[PBEsol] Sr2HfZrN4 (C2/m), (010) surface, 5.0 Å film: conduction band minimum below the vacuum level = 2.50 eV
[HSEsol] As4SeS5, nanosheet: conduction band minimum below the vacuum level = 3.49 eV